Compound, Symmetry, Case, Theory, Remark, Result
orthorhombic V2CrSi6, "C222, #21", -, OFR2, -, density of states within about 0.2 eV of the Fermi energy 0.567 states/eV per atom
orthorhombic SrSn3Ti4O12, "Amm2, #38", -, r²SCAN, -, ΔHf -2.75 eV atom⁻¹
tetragonal Au2AgSn, "P4/mmm, #123", -, RPA@r2SCAN, doubtful: it includes the strain energy of another functional's geometry, ΔHf -0.06 eV atom⁻¹
trigonal NaBaLaBr6, "P3, #143", (0001) in-plane biaxial strain of -0.5%, PBEsol, -, mean atomic volume 29.5 Å³/atom